[GGA-PBEsol] diffusion of the interstitial O along the Σ3 (111)[1-10] symmetric tilt grain boundary in CsCl-type RhAl (remark: not checked against measurements): segregation energy from the same defect in bulk RhAl (negative if bound) = -1.19 eV